1. orthorhombic La3RuTe [Pnma]: r2SCAN+rVV10 formation energy -0.91 eV per atom
2. tetragonal Y2FeAl8 [P4/mmm]: r²SCAN formation energy -0.38 eV per atom
3. cubic Ca3Co4P4 [I-43m]: r²SCAN formation energy -0.85 eV per atom
4. Y8CP3Se4 [R-3m]: r²SCAN formation energy -1.88 eV per atom
5. orthorhombic CsLiHfS3 [Cmcm]: r²SCAN formation energy -1.74 eV per atom
6. monoclinic CsRbK2I4 [P2/m]: r2SCAN+rVV10 formation energy -1.71 eV per atom
7. trigonal TaNb4V [P-3m1]: r²SCAN formation energy 0.02 eV per atom
8. tetragonal potassium tetrafluoroaurate [I4/mcm]: r²SCAN formation energy -1.97 eV per atom
9. orthorhombic LiNp2VO8 [Cmmm]: r²SCAN formation energy -2.84 eV per atom
10. monoclinic AgNpCl6 [C2/m]: r2SCAN+rVV10 formation energy -1.57 eV per atom
11. tetragonal BaIrGa6 [P4/mmm]: r²SCAN formation energy -0.48 eV per atom
12. orthorhombic Rb2CuVSe4 [Fddd]: r2SCAN+rVV10 formation energy -1.06 eV per atom